* ScGaAlN$_{3}$ (space group P3m1), N$_{\mathrm{i}}^{0}$, 36-atom cell: PBE0 calculated gap between the highest occupied and lowest unoccupied levels 2.763 eV, total magnetization of the cell 1 Bohr magnetons, maximum local spin moment 0.435 Bohr magnetons